Simulation summary

When the Σ5 (210)[001] symmetric tilt grain boundary in CsCl-type NiAl (loaded along the interface normal at 0 K with lateral lattice parameters held, 88-site bicrystal, 5.7 Å narrowest in-plane repeat, 14 Å between GBs, 450 eV cutoff, strain with respect to the clean bicrystal's length) is calculated with r2SCAN meta-GGA (remark: not fully relaxed), the radius of the largest void, to the nearest nucleus (at 21% strain) is 3.2 Å and the largest lateral slip between neighbouring atoms (at 21% strain) is 2.7 Å.